Calculations on Y2GeSb in Cmcm with r²SCAN+rVV10 yield a N(EF) including spin-orbit coupling of 0.33 per eV per atom.
With DFT-r2SCAN, we obtain for Ca2MgPt3 in R-3m a N(EF) including spin-orbit coupling of 0.35 per eV per atom and a binding energy per atom relative to free atoms (SOC included) of 4.49 eV/atom.
Calculations on YCo2Sb2 in P4/nmm with DFT-r2SCAN yield a N(EF) including spin-orbit coupling of 0.52 per eV per atom.
With DFT-r2SCAN, we obtain for lanthanum iridium germanide (LaIr4Ge6) in I-42m, no. 121 a N(EF) including spin-orbit coupling of 0.21 per eV per atom.
Calculations on Ni5SiSb in P4/mmm with DFT-r2SCAN yield a N(EF) including spin-orbit coupling of 0.55 per eV per atom.
Calculations on the Co-Ni-Pt compound CoNi2Pt in Cm, no. 8 with DFT-r2SCAN yield a N(EF) including spin-orbit coupling of 0.99 per eV per atom and a binding energy per atom relative to free atoms (SOC included) of 4.77 eV/atom.
Calculations on Sn3AsSe2 in C2/c with r²SCAN+rVV10 yield a N(EF) including spin-orbit coupling of 0.37 per eV per atom.
Calculations on CaLa2Au in P4mm with DFT-r2SCAN yield a N(EF) including spin-orbit coupling of 0.90 per eV per atom.
Calculations on lanthanum iridium telluride (La2IrTe) in R-3m, no. 166 with r²SCAN+rVV10 yield a N(EF) including spin-orbit coupling of 0.68 per eV per atom.
With DFT-r2SCAN, we obtain for the Pt-In compound Pt4In in I4/m, no. 87 a N(EF) including spin-orbit coupling of 0.70 per eV per atom.
With DFT-r2SCAN, we obtain for the Sc-Co-Ir-In compound Sc5Co2IrIn2 in P4/mbm, no. 127 a N(EF) including spin-orbit coupling of 0.55 per eV per atom.
Calculations on the Mg-Pd-Au compound MgPdAu4 in C2/m, no. 12 with DFT-r2SCAN yield a N(EF) including spin-orbit coupling of 0.29 per eV per atom.